Calculated properties

* trigonal Mo2 S3 Se1 in P3m1, uniaxial [1-100] strain of +3.6%: GFN1-xTB (tight binding) (remark: doubtful: it relaxed to a cell whose proportions differ from the given one's by over 8%) hole effective mass m_h* harmonically averaged over directions 1.219 mₑ, energy relative to the unstrained structure 9.030 meV/atom, longitudinal stress in uniaxial tension (+) or compression (−) 4.204 GPa
* tetragonal Al1 O6 Pb2 Ta1 in P4/mmm, +1% equibiaxial strain in (001), other strain components zero: DFT (r2SCAN) hole effective mass m_h* harmonically averaged over directions 0.505 mₑ, energy relative to the unstrained structure 3.005 meV/atom, mean biaxial stress (tension positive) 4.558 GPa
* TaNb2VO10 in Pm: PBE+U hole effective mass m_h* harmonically averaged over directions 2.201 mₑ
* o-HfO2 in Pca21: DFT (PBEsol) hole effective mass m_h* harmonically averaged over directions 1.892 mₑ
* Sc2BiAlO6 in P-6m2, at 16 GPa: DFT (r2SCAN) hole effective mass m_h* harmonically averaged over directions 0.937 mₑ
* tetragonal Ba1 O6 Sr1 Zr2 in P4/mmm, (001)-plane biaxial strain: +3%: TPSS (remark: doubtful) hole effective mass m_h* harmonically averaged over directions 1.318 mₑ
* orthorhombic Cd1 Te3 Zn2 in C2221, (100)-plane biaxial strain: +2.25%: DFT (PBE) hole effective mass m_h* harmonically averaged over directions 0.151 mₑ, energy relative to the unstrained structure 4.676 meV/atom, mean biaxial stress (tension positive) 1.087 GPa
* Ta2O5 in Pmm2: DFT (PBEsol) hole effective mass m_h* harmonically averaged over directions 1.857 mₑ
* trigonal Cu2 Ga1 In1 O4 in P-3m1: DFT (PBEsol) (remark: doubtful) hole effective mass m_h* harmonically averaged over directions 2.931 mₑ
* monoclinic Al1 In1 N6 Sc4 in C2: DFT-LDA hole effective mass m_h* harmonically averaged over directions 0.535 mₑ
* orthorhombic Bi1 I1 O2 Sr1 in Cmcm: DFT (PBEsol) hole effective mass m_h* harmonically averaged over directions 1.714 mₑ
* rock salt LiCl in Fm-3m: DFT-LDA hole effective mass m_h* harmonically averaged over directions 1.197 mₑ
* HfGeSiN4 in Pm: DFT-LDA hole effective mass m_h* harmonically averaged over directions 1.337 mₑ
* orthorhombic Ge3 Si11 in Imm2, uniaxial [100] strain of +3%: GFN1-xTB (tight binding) (remark: doubtful: the gap is so narrow that the bands may be inverted) hole effective mass m_h* harmonically averaged over directions 0.291 mₑ
* hexagonal B1 P1 in P-6m2, (0001)-plane biaxial strain: +2%: rev-vdW-DF2 (remark: doubtful) hole effective mass m_h* harmonically averaged over directions 0.369 mₑ, energy relative to the unstrained structure 19.26 meV/atom
* tetragonal Mo1 O8 Pb2 W1 in I-4, uniaxial [110] strain of -1%: DFT (PBEsol) (remark: doubtful) hole effective mass m_h* harmonically averaged over directions 1.332 mₑ